[DFT-r2SCAN] rhombohedral GeInTe2 (11-20) surface (space group R-3m), 4.3 Å film (remark: doubtful): work function = 4.41 eV
[optB86b-vdW] trigonal AsS2Sc3 (space group P-3m1): density of states N(E) averaged over approximately EF ± 0.2 eV = 0.468 states/eV per atom
[DFT-PBEsol] hexagonal LaHfAu2Ga2 intermetallic (space group P-6m2): wavenumber of the lowest-lying optical phonon at the Brillouin zone centre (negative if imaginary) = 74.70 cm-1
[DFT-r2SCAN] monoclinic Mg3P2S9Te10Zn18 (space group Cm), far pair: calculated maximum bandgap in the neighbourhood of the Fermi energy = 1.468 eV, calculated electronic gap between occupied and empty levels = 0.000 eV
[DFT-HSE06] tetragonal MgLaCoAl2 intermetallic (space group P4/mmm), neutral vacant Al site, 30-atom cell, from the pure elements (remark: doubtful: it includes the strain energy of another functional's geometry): formation energy E_f = 3.10 eV
[PBEsol+DMFT] monoclinic Mn2Co4AlSn intermetallic (space group C2/m): calculated VBM–CBM gap = 0.00 eV
[DFT-PBEsol] monoclinic ordered Sn0.2Ge0.8 (space group Cm), neutral vacant Ge site (site 8 of 8), 30-atom cell: density of states N(E) averaged over approximately EF ± 0.4 eV = 0.240 states/eV per atom
[SCAN+rVV10] rhombohedral Mg3Rh3In intermetallic (space group R-3m) (remark: doubtful: it includes the strain energy of another functional's geometry): E_form = -0.55 eV atom⁻¹